First-principles data

compound & symmetry & case & method & result \\
\hline
VTl2F4 & I4/mmm & +1.6% biaxial strain in the (001) plane & PET-OMat-S (machine-learned potential) & E$_{strain}$ 2.536 meV per atom; mean biaxial stress (tension positive) 1.345 GPa \\
zinc scandium tin nitride ZnSc$_2$SnN$_4$ & No. 82 & - & TM & calculated E$_{gap}$ 2.1 eV \\